DFT results

We ran r2SCAN+rVV10 on rescaled PBEsol geometries on metallic rhodium(557) (No. 225) (unreconstructed, vicinal to (111)) (remark: not checked against measurements; run without spin, though a magnetic state lies lower) and found that its work function is 5.06 eV. When Rh (Fm-3m) is measured, the work function is 4.6 eV (photoelectric).